cubic Ta [Im$\bar{3}$m, no. 229], Cr$_{\mathrm{i}}$ diffusion | PBEsol on r2SCAN geometries (remark: not checked against measurements) | highest saddle-point energy along the Cr diffusion path relative to bulk Cr: 4.07 eV